When the gas-phase ion-pair formation e⁻ + HfCl2(OMe)2 → HfCl2(OMe)⁺ + OCH3⁻ + e⁻ is calculated with PBE0-D3(BJ)//ωB97X-D3(BJ) (remark: not checked against measurements), the 0 K thermochemical limit for the reaction is 10.79 eV. When the gas-phase dissociative ionization e⁻ + Ta(NtBu)(NEt2)3 → Ta(NtBu)(NEt2)2 + NEt2⁺ (rearranged) + 2 e⁻ is calculated with B2GP-PLYP-D3(BJ)//ωB97X-D3(BJ) (remark: not checked against measurements), the 0 K thermochemical limit for the reaction is 9.20 eV. When the gas-phase ion-pair formation e⁻ + SiF(NH3) → Si(NH3)⁺ + F⁻ + e⁻ is calculated with r2SCAN-D4//ωB97X-D3(BJ) (remark: not checked against measurements), the 0 K thermochemical limit for the reaction is 9.15 eV. When the gas-phase dissociative ionization e⁻ + La(iPrCp)2 → La(iPrCp) + iPrCp⁺ (rearranged) + 2 e⁻ is calculated with PBE0-D3(BJ)//ωB97X-D3(BJ) (remark: not checked against measurements; a ground state's spin is unsure), the 0 K thermochemical limit for the reaction is 11.17 eV.